First-principles data

At the HSE06 ΔSCF on r2SCAN geometries level, an In atom (neighbours O at 2.04, 2.10, 2.10 and 2.23 Å; H at 1.89 Å; nearest metal In at 3.14 Å; 1.89 Å from the defect) at an O vacancy holding one H (charge +1; as H on metal; the missing O was bonded to 4 In; nearest metals In at 2.0 Å, In at 2.2 Å, In at 2.2 Å, In at 2.3 Å and Ga at 3.3 Å) in amorphous indium gallium zinc oxide with an atomic ratio of In:Ga:Zn = 3:2:1 (remark: not checked against measurements; a learned potential made the glass; without the cell's charged background, about 0.2 eV higher per unit of positive charge) shows an In 3d BE shift vs. mean In BE of the defect-free film of 0.19 eV.
At the HSE06 ΔSCF on r2SCAN geometries level, an In atom (neighbours O at 2.11, 2.12, 2.17, 2.27 and 2.30 Å; H at 1.98 Å; nearest metal In at 3.18 Å; 1.97 Å from the defect) at an O vacancy holding one H (charge +1; as H on metal; the missing O was bonded to 3 In; nearest metals In at 2.0 Å, In at 2.1 Å, In at 2.4 Å, Ga at 3.1 Å and Zn at 3.3 Å) in amorphous indium gallium zinc oxide with an atomic ratio of In:Ga:Zn = 2:3:1 (remark: not checked against measurements; a learned potential made the glass; without the cell's charged background, about 0.2 eV higher per unit of positive charge) shows an In 3d BE shift vs. mean In BE of the defect-free film of 0.00 eV.
At the PBEsol ΔSCF on HSE06 geometries level, an In atom (bonded to 6 O at 2.04 to 2.25 Å; 2.6 Å from the defect's centre; 2.0 Å into the amorphous InGaZn4O7 from the interface) at interstitial H (charge +1; 2.1 Å into the amorphous InGaZn4O7 from the interface) in a stack of amorphous Al$_{2}$O$_{3}$ film on amorphous InGaZn$_{4}$O$_{7}$ (remark: atoms' shifts narrowly missed their lab check; one small model of the interface) shows an In 3d core-level shift relative to the same atom in the defect-free structure of 0.42 eV, an In 3d binding-energy shift excluding final-state screening, vs. the same atom with no defect of 0.41 eV and a screening part of the defect-induced In 3d core-level shift (same atom, with vs. without the defect) of 0.01 eV.
According to HSE06 ΔSCF on r2SCAN geometries, an In atom (with a share of the trapped electrons; neighbours O at 2.23, 2.25, 2.25, 2.27 and 2.35 Å; nearest metal Zn at 2.96 Å; 1.68 Å from the defect) at an O vacancy (charge 0; the missing O was bonded to 2 In and 1 Zn; nearest metals In at 1.7 Å, In at 1.9 Å, Zn at 2.0 Å, Zn at 2.9 Å and Ga at 3.6 Å) in amorphous indium gallium zinc oxide with an atomic ratio of In:Ga:Zn = 2:1:2 (remark: not checked against measurements; a learned potential made the glass) has an In 3d BE shift vs. mean In BE of the defect-free film of -0.60 eV.
According to r2SCAN ΔSCF, an In atom (neighbours O at 2.11, 2.13, 2.15, 2.19, 2.20 and 2.20 Å; nearest metal In at 3.18 Å; 2.55 Å from the defect) at interstitial H (charge +1; as a hydroxyl; nearest metals In at 2.5 Å, In at 2.6 Å, In at 2.6 Å, In at 3.0 Å and In at 3.4 Å) in amorphous In$_{2}$O$_{3}$ (a-In$_{2}$O$_{3}$) (remark: not checked against measurements; a learned potential made the glass; without the cell's charged background, about 0.2 eV higher per unit of positive charge) has an In 3d BE shift vs. mean In BE of the defect-free film of 0.21 eV.
According to LAK ΔSCF on r2SCAN geometries, an In atom (with a share of the trapped electrons; neighbours O at 2.13, 2.20, 2.22 and 2.29 Å; nearest metal In at 2.85 Å; 2.49 Å from the defect) at interstitial H (charge -1; as a hydroxyl; nearest metals Zn at 2.5 Å, In at 2.5 Å, Zn at 2.6 Å, In at 2.7 Å and Zn at 2.7 Å) in amorphous InZnO_x (In/Zn = 1/3) (remark: not checked against measurements; a learned potential made the glass; it may ionize in a larger cell; metals trap two of the electrons, and in HSE06 such forms are almost never as stable as charge +1; without the cell's charged background, about 0.2 eV higher per unit of positive charge) has an In 3d BE shift vs. mean In BE of the defect-free film of -0.46 eV.
At the HSE06 ΔSCF on r2SCAN geometries level, the metal atom (of those within 4 Å) whose 1s level changes most at interstitial H (charge +1) in amorphous indium gallium zinc oxide with an atomic ratio of In:Ga:Zn = 10:1:1 (remark: not checked against measurements; a learned potential made the glass; without the cell's charged background, about 0.2 eV higher per unit of positive charge; some sites aren't minima in HSE06; some sites include a lasting rearrangement of the glass) shows a mean In 3d core-level binding-energy shift over 22 In sites (relative to the In mean in the defect-free film) of 0.10 eV, a min. ΔBE(In 3d) (22 In sites, vs. mean In BE of the defect-free film) of -0.37 eV, a ΔBE(In 3d) relative to the In mean in the defect-free film (max of 22 In sites) of 0.62 eV, a mean shift in In 3d core-electron binding energy (ΔCEBE) across the 8 sites whose first coordination shell is 5 O, measured from the In average in the defect-free film of 0.21 eV and a mean shift in In 3d core-electron binding energy (ΔCEBE) across the 13 sites whose first coordination shell is 6 O, measured from the In average in the defect-free film of 0.02 eV.
At the HSE06 ΔSCF on r2SCAN geometries level, the indium–magnesium complex (In$_\text{Hf}$–Mg$_\text{Hf}$) in monoclinic HfO$_{2}$ (charge -1, atom: In with 6 O at 2.09 to 2.32 Å, part of the defect) (remark: such values missed their lab check, which had only other elements) shows a ΔE$_{B}$(In 3d) relative to In_Hf (q = -1) of 0.29 eV.
At the HSE06 ΔSCF on r2SCAN geometries level, an In atom (neighbours O at 2.04, 2.12, 2.22 and 2.24 Å; H at 1.81 Å; nearest metal In at 3.24 Å; 1.81 Å from the defect) at interstitial H (charge -1; as H on metal; nearest metals In at 1.8 Å, In at 2.2 Å, In at 2.5 Å, Ga at 3.0 Å and Ga at 3.2 Å) in amorphous InGaO_x (In/Ga = 1/1) (remark: not checked against measurements; a learned potential made the glass; usually not the lowest form at this charge; without the cell's charged background, about 0.2 eV higher per unit of positive charge) shows an In 3d BE shift vs. mean In BE of the defect-free film of -0.39 eV.
According to r2SCAN ΔSCF, the indium–hydrogen complex (In$_\text{Ge}$–H$_\text{i}$) in Ge (at the measured lattice, charge 0, atom: In with 1 H at 1.88 Å and 3 Ge at 2.52 to 2.55 Å, part of the defect) (remark: such values missed their lab check, which had only other elements; one k-point can split like atoms by about 0.3 eV) has a ΔE$_{B}$(In 3d) relative to In_Ge (q = -1) of 0.75 eV, an In 3d initial-state CLS vs. In_Ge (q = -1) of 0.67 eV and a final-state component of the In 3d CLS (vs. In_Ge with q = -1) of 0.08 eV.
According to LAK ΔSCF on r2SCAN geometries, a metal with a share of the trapped electrons at an O vacancy (charge 0) in amorphous indium gallium zinc oxide with an atomic ratio of In:Ga:Zn = 5:1:3 (remark: not checked against measurements; a learned potential made the glass; some sites may ionize in a larger cell; some sites aren't minima in HSE06) has a mean shift in In 3d core-electron binding energy (ΔCEBE) across the 9 sites whose first coordination shell is 5 O, measured from the In average in the defect-free film of -0.37 eV, a mean Zn 2p core-level binding-energy shift over 8 Zn sites (relative to the Zn mean in the defect-free film) of 0.06 eV, a min. ΔBE(Zn 2p) (8 Zn sites, vs. mean Zn BE of the defect-free film) of -0.25 eV, a ΔBE(Zn 2p) relative to the Zn mean in the defect-free film (max of 8 Zn sites) of 0.47 eV and a 1-standard-deviation spread of the Zn 2p XPS chemical shift over the 8 sites at which that atom is zinc of 0.23 eV.
At the HSE06 ΔSCF on r2SCAN geometries level, the nearest metal to an H on metal at interstitial H (charge -1) in amorphous indium gallium zinc oxide with an atomic ratio of In:Ga:Zn = 3:1:1 (remark: not checked against measurements; a learned potential made the glass; without the cell's charged background, about 0.2 eV higher per unit of positive charge; some sites aren't minima in HSE06; some sites include a lasting rearrangement of the glass; most sites probably have a lower form) shows a mean In 3d core-level binding-energy shift over 18 In sites (relative to the In mean in the defect-free film) of -0.19 eV, a min. ΔBE(In 3d) (18 In sites, vs. mean In BE of the defect-free film) of -0.49 eV, a ΔBE(In 3d) relative to the In mean in the defect-free film (max of 18 In sites) of 0.14 eV, a site-averaged indium 3d core-electron binding energy shift (ΔCEBE) for the 4 sites bonded to 4 oxygen and 1 hydrogen atoms, relative to the indium mean in the defect-free film of -0.08 eV and a site-averaged indium 3d core-electron binding energy shift (ΔCEBE) for the 14 sites bonded to 5 oxygen and 1 hydrogen atoms, relative to the indium mean in the defect-free film of -0.22 eV.
At the LAK ΔSCF on r2SCAN geometries level, an In atom (neighbours O at 2.02, 2.07, 2.28, 2.28, 2.32 and 2.56 Å; nearest metal In at 3.07 Å; 3.96 Å from the defect) at an O vacancy (charge +2; the missing O was bonded to 1 In and 3 Ga; nearest metals Ga at 1.8 Å, Ga at 2.3 Å, In at 2.8 Å, Ga at 3.2 Å and Ga at 3.5 Å) in amorphous InGaO_x (In/Ga = 1/2) (remark: not checked against measurements; a learned potential made the glass; without the cell's charged background, about 0.2 eV higher per unit of positive charge) shows an In 3d BE shift vs. mean In BE of the defect-free film of 0.27 eV.
At the HSE06 ΔSCF on r2SCAN geometries level, an In atom (with a share of the trapped electrons; neighbours O at 2.20, 2.20, 2.26, 2.27 and 2.42 Å; nearest metal In at 2.84 Å; 3.72 Å from the defect) at interstitial H (charge -1; as a hydroxyl; nearest metals In at 2.5 Å, In at 2.6 Å, In at 2.7 Å, Ga at 2.8 Å and Ga at 3.1 Å) in amorphous InGaO_x (In/Ga = 2/1) (remark: not checked against measurements; a learned potential made the glass; metals trap two of the electrons, and in HSE06 such forms are almost never as stable as charge +1; includes a lasting rearrangement of the glass; without the cell's charged background, about 0.2 eV higher per unit of positive charge) shows an In 3d BE shift vs. mean In BE of the defect-free film of -0.22 eV.
At the HSE06 ΔSCF on r2SCAN geometries level, an In atom (with a share of the trapped electrons; neighbours O at 2.12, 2.23, 2.36 and 2.39 Å; nearest metal Zn at 2.63 Å; 1.79 Å from the defect) at an O vacancy with one H 4.1 Å away (charge -1; as H on metal; the missing O was bonded to 2 In and 2 Zn; the metals nearest to the vacant site are Zn at 1.6 Å, In at 1.8 Å, In at 2.5 Å, In at 3.1 Å and Zn at 3.3 Å) in amorphous InZnO_x (In/Zn = 1/1) (remark: not checked against measurements; a learned potential made the glass; metals trap two of the electrons, and in HSE06 such forms are almost never as stable as charge +1; without the cell's charged background, about 0.2 eV higher per unit of positive charge) shows an In 3d BE shift vs. mean In BE of the defect-free film of -0.11 eV.
At the LAK ΔSCF on r2SCAN geometries level, an In atom (with a share of the trapped electrons; neighbours O at 2.10, 2.10, 2.44 and 2.47 Å; nearest metal Ga at 2.66 Å; 1.86 Å from the defect) at an O vacancy (charge 0; the missing O was bonded to 1 In and 2 Ga; nearest metals Ga at 1.6 Å, In at 1.9 Å, Ga at 2.4 Å, Zn at 2.8 Å and In at 3.6 Å) in amorphous In-Ga-Zn oxide (In:Ga:Zn = 1:2:1) (remark: not checked against measurements; a learned potential made the glass) shows an In 3d BE shift vs. mean In BE of the defect-free film of -0.13 eV.
According to LAK ΔSCF on r2SCAN geometries, an In atom (with a share of the trapped electrons; neighbours O at 2.10, 2.12, 2.17 and 2.63 Å; nearest metal In at 2.95 Å; 3.96 Å from the defect) at interstitial H (charge -1; as a hydroxyl; nearest metals In at 2.5 Å, In at 2.7 Å, In at 2.8 Å, In at 3.2 Å and In at 3.3 Å) in amorphous indium gallium zinc oxide with an atomic ratio of In:Ga:Zn = 4:1:1 (remark: not checked against measurements; a learned potential made the glass; metals trap two of the electrons, and in HSE06 such forms are almost never as stable as charge +1; includes a lasting rearrangement of the glass; without the cell's charged background, about 0.2 eV higher per unit of positive charge) has an In 3d BE shift vs. mean In BE of the defect-free film of -0.37 eV.
At the HSE06 ΔSCF level, an In atom (bonded to 5 O at 2.05 to 2.34 Å and 1 F at 2.32 Å; bonded to the added F; 3.3 Å into the amorphous In3GaZn2O8 from the interface) at an O vacancy with added F (charge +1; 2.8 Å into the amorphous In3GaZn2O8 from the interface) in a stack of amorphous HfO$_{2}$ film on amorphous In$_{3}$GaZn$_{2}$O$_{8}$ (remark: atoms' shifts narrowly missed their lab check; one small model of the interface) shows an In 3d core-level shift relative to the same atom in the defect-free structure of 0.42 eV.
At the HSE06 ΔSCF level, an In atom (bonded to 5 O at 2.15 to 2.32 Å and 1 N at 2.27 Å; bonded to the added N; 1.1 Å into the amorphous InGaZnO4 from the interface) at an O vacancy with added N (charge +1; 0.1 Å into the amorphous InGaZnO4 from the interface) in a stack of amorphous Al2O3 on amorphous InGaZnO4 (remark: atoms' shifts narrowly missed their lab check; one small model of the interface; includes a wider rearrangement of the stack) shows an In 3d core-level shift relative to the same atom in the defect-free structure of 0.17 eV.
At the HSE06 ΔSCF on r2SCAN geometries level, the bismuth–indium complex (Bi$_\text{Si}$–In$_\text{Si}$) in Si (charge 0, atom: In with 3 Si at 2.49 Å and 1 Bi at 2.79 Å, part of the defect) (remark: such values missed their lab check, which had only other elements; one k-point can split like atoms by about 0.3 eV) shows a ΔE$_{B}$(In 3d) relative to In_Si (q = -1) of 0.64 eV.
According to HSE06 ΔSCF, an In atom (bonded to 5 O at 2.04 to 2.48 Å; 4.1 Å from the defect's centre; 1.1 Å into the amorphous In3GaZn2O8 from the interface) at an O vacancy with added H (charge +3; 1.2 Å into the amorphous In3GaZn2O8 from the interface) in a stack of amorphous Al2O3 on amorphous In3GaZn2O8 (remark: atoms' shifts narrowly missed their lab check; one small model of the interface; includes a wider rearrangement of the stack; atoms move off their sites; the passivant doesn't stay bonded at the defect) has an In 3d core-level shift relative to the same atom in the defect-free structure of 1.01 eV.
According to PBEsol ΔSCF on r2SCAN geometries, iridium on the gallium site in CuAu-type InGaAs$_{2}$ (In and Ga in alternate (001) planes (the real alloy is mostly random), charge +2, atom: In with 4 As at 2.61 to 2.70 Å, 4.2 Å from the defect) (remark: such values missed their lab check, which had only other elements; one k-point can split like atoms by about 0.3 eV) has an In 3d core-level binding energy shift from the defect-free crystal of 0.28 eV.
According to r2SCAN ΔSCF, an In atom (neighbours O at 2.06, 2.15, 2.20 and 2.25 Å; H at 1.77 Å; nearest metal Zn at 3.03 Å; 1.77 Å from the defect) at an O vacancy with one H 2.6 Å away (charge -1; as H on metal; the missing O was bonded to 2 In and 2 Zn; the metals nearest to the vacant site are Zn at 1.6 Å, In at 1.9 Å, In at 2.1 Å, Zn at 2.5 Å and Zn at 3.5 Å) in amorphous indium gallium zinc oxide with an atomic ratio of In:Ga:Zn = 2:1:1 (remark: not checked against measurements; a learned potential made the glass; metals trap two of the electrons, and in HSE06 such forms are almost never as stable as charge +1; without the cell's charged background, about 0.2 eV higher per unit of positive charge) has an In 3d BE shift vs. mean In BE of the defect-free film of -0.07 eV.
According to r2SCAN ΔSCF, the indium–vacancy complex (In$_\text{Cd}$–V$_\text{Te}$) in CdTe (charge +1, atom: In with 3 Te at 3.11 Å, part of the defect) (remark: such values missed their lab check, which had only other elements) has a ΔE$_{B}$(In 3d) relative to In_Cd (q = +1) of -0.74 eV, an In 3d initial-state CLS vs. In_Cd (q = +1) of -1.03 eV and a final-state component of the In 3d CLS (vs. In_Cd with q = +1) of 0.29 eV.
At the r2SCAN ΔSCF level, an In atom (neighbours O at 2.06, 2.07, 2.24, 2.25 and 2.42 Å; H at 1.95 Å; nearest metal In at 3.12 Å; 1.95 Å from the defect) at an O vacancy holding two H (charge +2; as one H on metal and a hydroxyl; the missing O was bonded to 2 In and 2 Zn; nearest metals In at 2.1 Å, In at 2.2 Å, Zn at 2.6 Å, Zn at 3.1 Å and Zn at 3.2 Å) in amorphous indium gallium zinc oxide with an atomic ratio of In:Ga:Zn = 2:1:3 (remark: not checked against measurements; a learned potential made the glass; without the cell's charged background, about 0.2 eV higher per unit of positive charge) shows an In 3d BE shift vs. mean In BE of the defect-free film of 0.13 eV.
At the r2SCAN ΔSCF level, an In atom (with a share of the trapped electrons; neighbours O at 2.15, 2.19, 2.25, 2.29 and 2.37 Å; nearest metal Zn at 2.88 Å; 2.88 Å from the defect) at interstitial H (charge -1; as a hydroxyl; nearest metals Zn at 2.5 Å, In at 2.7 Å, In at 2.9 Å, In at 2.9 Å and In at 3.1 Å) in amorphous In-Zn oxide (In:Zn = 5:1) (remark: not checked against measurements; a learned potential made the glass; it may ionize in a larger cell; metals trap two of the electrons, and in HSE06 such forms are almost never as stable as charge +1; includes a lasting rearrangement of the glass; without the cell's charged background, about 0.2 eV higher per unit of positive charge) shows an In 3d BE shift vs. mean In BE of the defect-free film of -0.63 eV.
According to r2SCAN ΔSCF, an In atom (with a share of the trapped electrons; neighbours O at 2.09, 2.18, 2.23 and 2.42 Å; nearest metal Ga at 2.58 Å; 3.24 Å from the defect) at an O vacancy holding one H (charge -1; as H on metal; the missing O was bonded to 3 Ga; nearest metals Ga at 1.7 Å, Ga at 1.8 Å, Ga at 2.2 Å, In at 3.2 Å and Ga at 3.4 Å) in amorphous InGaO_x (In/Ga = 1/5) (remark: not checked against measurements; a learned potential made the glass; metals trap two of the electrons, and in HSE06 such forms are almost never as stable as charge +1; without the cell's charged background, about 0.2 eV higher per unit of positive charge) has an In 3d BE shift vs. mean In BE of the defect-free film of -0.28 eV.
According to LAK ΔSCF on r2SCAN geometries, an In atom (neighbours O at 2.08, 2.12, 2.15 and 2.15 Å; H at 1.85 Å; nearest metal Zn at 3.13 Å; 1.85 Å from the defect) at an O vacancy holding two H (charge 0; as two H on metals; the missing O was bonded to 2 In and 2 Zn; nearest metals Zn at 2.1 Å, In at 2.3 Å, In at 2.5 Å, In at 3.0 Å and Zn at 3.3 Å) in amorphous InZnO_x (In/Zn = 2/1) (remark: not checked against measurements; a learned potential made the glass; includes a lasting rearrangement of the glass) has an In 3d BE shift vs. mean In BE of the defect-free film of -0.03 eV.
According to HSE06 ΔSCF, an In atom (bonded to 6 O at 2.07 to 2.40 Å; 3.5 Å from the defect's centre; 2.0 Å into the amorphous InGaZnO4 from the interface) at a Ga vacancy with added H (charge +1; spin moment 1 μB; 2.8 Å into the amorphous InGaZnO4 from the interface) in a stack of amorphous SiO2 on amorphous InGaZnO4 (remark: atoms' shifts narrowly missed their lab check; one small model of the interface; the mean of any spin-split line; includes a wider rearrangement of the stack) has an In 3d XPS peak shift toward higher binding energy from the average position inside the amorphous InGaZnO$_{4}$ before the defect is introduced of 0.56 eV.
According to r2SCAN ΔSCF, an In atom (with a share of the trapped electrons; neighbours O at 2.15, 2.20, 2.22 and 2.28 Å; nearest metal Zn at 2.74 Å; 2.74 Å from the defect) at an O vacancy holding one H (charge -1; as H on metal; the missing O was bonded to 1 In and 3 Zn; nearest metals Zn at 1.8 Å, Zn at 2.0 Å, Zn at 2.2 Å, In at 2.7 Å and Zn at 3.0 Å) in amorphous InZnO_x (In/Zn = 1/5) (remark: not checked against measurements; a learned potential made the glass; it may ionize in a larger cell; metals trap two of the electrons, and in HSE06 such forms are almost never as stable as charge +1; includes a lasting rearrangement of the glass; without the cell's charged background, about 0.2 eV higher per unit of positive charge) has an In 3d BE shift vs. mean In BE of the defect-free film of -0.39 eV.
According to LAK ΔSCF on r2SCAN geometries, an In atom (with a share of the trapped electrons; neighbours O at 2.07, 2.20, 2.24 and 2.31 Å; H at 2.30 Å; nearest metal In at 2.80 Å; 1.95 Å from the defect) at an O vacancy with one H 2.3 Å away (charge -1; as H on metal; the missing O was bonded to 3 In and 1 Ga; the metals nearest to the vacant site are In at 1.9 Å, In at 1.9 Å, Ga at 2.1 Å, In at 2.6 Å and Ga at 3.6 Å) in amorphous InGaZnO$_{4}$ (a-InGaZnO$_{4}$) (remark: not checked against measurements; a learned potential made the glass; it may ionize in a larger cell; metals trap two of the electrons, and in HSE06 such forms are almost never as stable as charge +1; without the cell's charged background, about 0.2 eV higher per unit of positive charge) has an In 3d BE shift vs. mean In BE of the defect-free film of -0.21 eV.
According to LAK ΔSCF on r2SCAN geometries, a metal with a share of the trapped electrons at interstitial H (charge -1; with two electrons trapped on metals) in amorphous indium gallium zinc oxide with an atomic ratio of In:Ga:Zn = 2:2:1 (remark: not checked against measurements; a learned potential made the glass; without the cell's charged background, about 0.2 eV higher per unit of positive charge; some sites may ionize in a larger cell; some sites aren't minima in HSE06; some sites include a lasting rearrangement of the glass; most sites are probably less stable than at charge +1) has a mean In 3d core-level binding-energy shift over 40 In sites (relative to the In mean in the defect-free film) of -0.41 eV, a min. ΔBE(In 3d) (40 In sites, vs. mean In BE of the defect-free film) of -0.94 eV and a ΔBE(In 3d) relative to the In mean in the defect-free film (max of 40 In sites) of 0.05 eV.